Computed values

With HSE06, we obtain for a (011) slab of La3NbO7 (space group C2221) (top layer O, then O and O, from the bulk band edges) a conduction band minimum below the vacuum level of 2.18 eV.
With r2SCAN+rVV10, we obtain for a (010) slab of ZnBeTe2 (space group Pmn21) (top layer BeTe, then BeTe, from the bulk band edges) a conduction band minimum below the vacuum level of 3.18 eV.
With r2SCAN+U, we obtain for a (010) slab of Ca2CoIrO6 (space group P21/c) (top layer O, then O, pattern: 1 of 2 that end so, from the bulk band edges) a conduction band minimum below the vacuum level of 5.43 eV.
Calculations on the (100) surface of HgZnTe2 (space group P-4m2) (ending in half a plane of ZnTe over HgTe, from the bulk band edges) with HSE06 yield a conduction band minimum below the vacuum level of 4.56 eV.
Calculations on a (10-17) slab of LiErSe2 (space group R-3m) (top layer a half layer of Li, then Se, from the bulk band edges) with HSE06 (remark: 4f levels left out) yield a conduction band minimum below the vacuum level of 3.07 eV.
With HSE06, we obtain for the (001) surface of MgB4 (space group Pnma) (ending in 2 B over MgB2, from the bulk band edges) a conduction band minimum below the vacuum level of 3.62 eV.
Calculations on a (001) slab of ordered MgTe0.5Se0.5 (space group I-42d) (top layer a half layer of Mg, then TeSe, from the bulk band edges) with r2SCAN+rVV10 yield a conduction band minimum below the vacuum level of 3.65 eV.
Calculations on the (101) surface of SrPdF4 (space group I4/mcm) (ending in F over Pd, from the bulk band edges) with HSE06 yield a conduction band minimum below the vacuum level of 4.03 eV.
Calculations on the (130) surface of LaSi2P6 (space group Cmc21) (ending in 3 P over LaSiP2, LaSiP, P, 3 P, P, LaP, P, LaSiP, Si2P2, SiP, P, SiP, P, SiP3, SiP3, P, SiP, P, SiP, Si2P2, LaSiP, P, LaP, P, 3 P, P, LaSiP, LaSiP2, 3 P and P, from the bulk band edges) with r²SCAN yield a conduction band minimum below the vacuum level of 3.74 eV.
With HSE06, we obtain for a (100) slab of cubic perovskite potassium trifluoronickelate (top layer KF, then NiF2, from the bulk band edges) a conduction band minimum below the vacuum level of 0.37 eV.
Calculations on a (10-10) slab of Ca5P3F (space group P63/mcm) (top layer P, then Ca, from the bulk band edges) with HSE06 yield a conduction band minimum below the vacuum level of 2.78 eV.
Calculations on the (100) surface of tetragonal zircon BiVO4 (space group I41/amd) (ending in O over BiVO2, from the bulk band edges) with HSE06 yield a conduction band minimum below the vacuum level of 4.40 eV.
Calculations on a (010) slab of C6H5Br3Se (space group C2/c) (top layer a half layer of Br, then 2 Se, from the bulk band edges) with HSE06 yield a conduction band minimum below the vacuum level of 4.58 eV.
Calculations on a (10-10) slab of WTeO6 (space group R-3) (top layer 2 O, then WTeO2, from the bulk band edges) with HSE06 yield a conduction band minimum below the vacuum level of 6.87 eV.
With HSE06, we obtain for a (11-2) slab of Sr2Ca(BO3)2 (space group C2/m) (top layer O, then SrO, from the bulk band edges) a conduction band minimum below the vacuum level of 0.01 eV.
Calculations on a (10-10) slab of CdI2-type magnesium diiodide (top layer I, then Mg, from the bulk band edges) with r2SCAN+rVV10 yield a conduction band minimum below the vacuum level of 2.87 eV.